Q: What does HISS give for an arsenic vacancy with N added, close to the interface between Al2O3 and As-terminated GaAs(001) (interface 1 (Al2O3 on the upper As-terminated GaAs(001) face), 0.7 Å into the GaAs) (remark: one site in one model; shallow levels aren't counted)?
A: The stable defect charge at E_F − E_V = 0, with E_V that of GaAs is 1 e and the stable charge q at the GaAs conduction-band edge Fermi level position is 0.00 e.